Simulation summary

Q: What does PBE0-D3(BJ) give for the gas-phase reaction ZnMe(StBu) → ZnMe + StBu?
A: The Zn-S distance to the leaving ligand in the reactant is 2.156 Å, the total Wiberg-Mayer bond order to the leaving ligand is 0.53, the relaxed force constant of the bond that breaks is 207 N/m, the Bader charge on the leaving ligand in the reactant is -0.46 e and the electronic dissociation energy to unrelaxed fragments is 344 kJ/mol.